## gaseous In(dmp)3, dmp: 3-dimethylaminopropyl
PBE0-D3(BJ) results
shortest In-C bond in the coordination sphere of the central atom: 2.195 Å
longest center-to-ligand In-C distance: 2.213 Å
shortest In-N bond in the coordination sphere of the central atom: 2.575 Å
longest center-to-ligand In-N distance: 3.589 Å
q_IAO of the central In: 0.77 e
net atomic charge of the central indium atom by Bader partitioning: 1.30 e

## gaseous In(C5Me5)⁺, doublet, cation of: (pentamethylcyclopentadienyl)indium
ωB97X-D3(BJ) results
min. In-C distance (centre to ligand): 2.913 Å
longest In–C distance from the central atom to a ligand: 2.939 Å

## gaseous InMe(nPr), name: methyl(propyl)indium
ωB97X-D3(BJ) results
min. In-C distance (centre to ligand): 2.185 Å
longest In–C distance from the central atom to a ligand: 2.197 Å
C–In–C interatomic angle: 117 degrees

## gaseous [InMe2Et]2
PBE0-D3(BJ) results
shortest In-C bond in the coordination sphere of the central atom: 2.156 Å
longest center-to-ligand In-C distance: 2.683 Å
q_IAO of the central In: 0.91 e
net atomic charge of the central indium atom by Bader partitioning: 1.24 e
r(M···M) between the two central atoms: 3.066 Å

## gaseous InCpCl2, name: dichloro(cyclopentadienyl)indium
ωB97X-D3(BJ) results
min. In-C distance (centre to ligand): 2.286 Å
longest In–C distance from the central atom to a ligand: 3.207 Å
min. In-Cl distance (centre to ligand): 2.295 Å
longest In–Cl distance from the central atom to a ligand: 2.316 Å
Cl–In–Cl interatomic angle: 117 degrees
∠(Cl–In–Cp)_min: 102 degrees

## gaseous InMe2(iBu)⁻, doublet, anion of: isobutyldimethylindium
ωB97X-D3(BJ) results
min. In-C distance (centre to ligand): 2.229 Å
longest In–C distance from the central atom to a ligand: 2.237 Å
minimum bond angle θ(C–In–C): 107 degrees
largest C–In–C bond angle: 110 degrees

## gaseous [In(CF3)3]2
PBE0-D3(BJ) results
shortest In-C bond in the coordination sphere of the central atom: 2.208 Å
longest center-to-ligand In-C distance: 2.245 Å
q_IAO of the central In: 0.82 e
net atomic charge of the central indium atom by Bader partitioning: 1.40 e
r(M···M) between the two central atoms: 4.469 Å

## gaseous [InEt3]2
PBE0-D3(BJ) results
shortest In-C bond in the coordination sphere of the central atom: 2.179 Å
longest center-to-ligand In-C distance: 2.240 Å
q_IAO of the central In: 0.85 e
net atomic charge of the central indium atom by Bader partitioning: 1.19 e
r(M···M) between the two central atoms: 3.087 Å

## gaseous InMe(nBu)⁺, singlet, cation of: butyl(methyl)indium
ωB97X-D3(BJ) results
min. In-C distance (centre to ligand): 2.083 Å
longest In–C distance from the central atom to a ligand: 2.093 Å
C–In–C interatomic angle: 177 degrees

## gaseous InMe3(NCMe)⁺, doublet, cation of: (acetonitrile)trimethylindium
ωB97X-D3(BJ) results
min. In-C distance (centre to ligand): 2.102 Å
longest In–C distance from the central atom to a ligand: 2.598 Å
In–N interatomic distance: 2.340 Å
minimum bond angle θ(C–In–C): 96 degrees
largest C–In–C bond angle: 157 degrees
θ_min(C–In–N): 91 degrees

## gaseous InMe3(OH2)⁻, doublet, in loosely held pieces, anion of: aquatrimethylindium
ωB97X-D3(BJ) results
shortest In–C distance: 2.222 Å
In–O interatomic distance: 3.663 Å

## gaseous InMe2(CH2tBu), name: dimethyl(neopentyl)indium
ωB97X-D3(BJ) results
min. In-C distance (centre to ligand): 2.155 Å
longest In–C distance from the central atom to a ligand: 2.160 Å
minimum bond angle θ(C–In–C): 117 degrees
largest C–In–C bond angle: 124 degrees

## gaseous InMe2(dmp)⁻, doublet, rearranged, anion of: (3-dimethylaminopropyl)dimethylindium (DADI)
ωB97X-D3(BJ) results
remark: the ion is at best metastable
shortest In–C distance: 2.230 Å
In–N interatomic distance: 4.812 Å

## gaseous In(EtCp)Me2⁺, doublet, rearranged, cation of: (ethylcyclopentadienyl)dimethylindium
ωB97X-D3(BJ) results
shortest In–C distance: 2.099 Å

## gaseous InMe3(C2H4)⁺, doublet, cation of: (ethylene)trimethylindium
ωB97X-D3(BJ) results
min. In-C distance (centre to ligand): 2.099 Å
longest In–C distance from the central atom to a ligand: 2.799 Å
minimum bond angle θ(C–In–C): 96 degrees
largest C–In–C bond angle: 161 degrees
smallest C-In-C2H4 angle: 96 degrees
largest C-In-C2H4 angle: 97 degrees

## gaseous InMe2F⁺, doublet, cation of: fluorodimethylindium
ωB97X-D3(BJ) results
min. In-C distance (centre to ligand): 2.095 Å
longest In–C distance from the central atom to a ligand: 2.494 Å
In–F interatomic distance: 1.891 Å
C–In–C interatomic angle: 110 degrees
θ_min(C–In–F): 90 degrees
largest angle subtended at In by C and F: 160 degrees

## gaseous In(allyl)3
PBE0-D3(BJ) results
shortest In-C bond in the coordination sphere of the central atom: 2.192 Å
longest center-to-ligand In-C distance: 3.694 Å
q_IAO of the central In: 0.97 e
net atomic charge of the central indium atom by Bader partitioning: 1.21 e

## gaseous InMe2(OH2)⁻, singlet, in loosely held pieces, anion of: aquadimethylindium
ωB97X-D3(BJ) results
shortest In–C distance: 2.274 Å
In–O interatomic distance: 3.722 Å

## gaseous In(allyl), name: (allyl)indium
ωB97X-D3(BJ) results
remark: a structure keeps a stray imaginary mode
min. In-C distance (centre to ligand): 2.538 Å
longest In–C distance from the central atom to a ligand: 2.545 Å

## gaseous InMe(dmp)⁻, singlet, anion of: (3-dimethylaminopropyl)(methyl)indium
ωB97X-D3(BJ) results
min. In-C distance (centre to ligand): 2.310 Å
longest In–C distance from the central atom to a ligand: 2.330 Å
In–N interatomic distance: 2.773 Å
C–In–C interatomic angle: 93 degrees
θ_min(C–In–N): 73 degrees
largest angle subtended at In by C and N: 86 degrees

## gaseous In(MeCp)Me, name: methyl(methylcyclopentadienyl)indium
ωB97X-D3(BJ) results
min. In-C distance (centre to ligand): 2.239 Å
longest In–C distance from the central atom to a ligand: 2.654 Å
C-In-MeCp angle: 113 degrees

## gaseous InMe2(OAc)⁺, doublet, cation of: (acetato)dimethylindium
ωB97X-D3(BJ) results
min. In-C distance (centre to ligand): 2.099 Å
longest In–C distance from the central atom to a ligand: 2.488 Å
distance between the central In atom and a coordinating O atom: 2.128 Å
C–In–C interatomic angle: 105 degrees
θ_min(C–In–O): 94 degrees
largest angle subtended at In by C and O: 144 degrees